First-principles data

formula  space group  system  functional  result
PdRb2Cl3I(110) surface  Amm2, orthorhombic  8.2 Å film  HSE  theoretical energy band gap 2.69 eV
MoVP2  P-3m1, trigonal  neutral missing vanadium atom, 36-atom cell  TASK  density of states N(E) averaged over approximately EF ± 0.4 eV 0.439 states/eV per atom
Ru2MoNb3  P4/mmm, tetragonal  neutral missing Ru atom, 24-atom cell  GGA-PBEsol  density of states N(E) averaged over approximately EF ± 0.4 eV 0.728 states/eV per atom
ordered In0.25Al0.75P0.25Sb0.75  Pmm2, orthorhombic  neutral missing Sb atom (site 3 of 3), 32-atom cell  SCAN+rVV10  M_tot per cell 0.998 Bohr magnetons; highest spin moment of any atom 0.073 Bohr magnetons